First-principles data

Task: estimate the transition-state theory on r2SCAN+rVV10 (no better than guessing on published processes) result for the initial uptake of W(CO)6 with no inhibitor on bare W(110) versus amorphous SiO2 with 4.1 OH per nm² (precursor at 10 Pa) (remark: this method missed its lab check on sticking probabilities; first steps on ideal surfaces, not a film's selectivity; one patch of a glass that a learned potential made; the slab has a lower form; this approach missed its lab check on selectivity; uptake on W(110) may be too high).
Answer: log10 uptake rate on W(110) minus log10 uptake rate on SiO₂ at 150 °C 12.5, log10 uptake rate on W(110) minus log10 uptake rate on SiO₂ at 250 °C 11.0 and log10 uptake rate on W(110) minus log10 uptake rate on SiO₂ at 350 °C 9.9